Calculated properties

At the PBE+rVV10L level, AlBP2 [P-4m2, tetragonal] (remark: doubtful: the cell and its end members may not have kept one structure) shows a mixing enthalpy with respect to F-43m BP and F-43m AlP of 261.4 meV atom⁻¹.